Within r²SCAN+rVV10, intermetallic V₃Fe₃Al₂ (R3m) is found to have a DOS near EF (about ±0.4 eV) of 0.287 states/eV per atom, a degree of spin polarisation around EF of -32.07 % and a maximum spin magnetic moment on a single atom of 1.851 Bohr magnetons.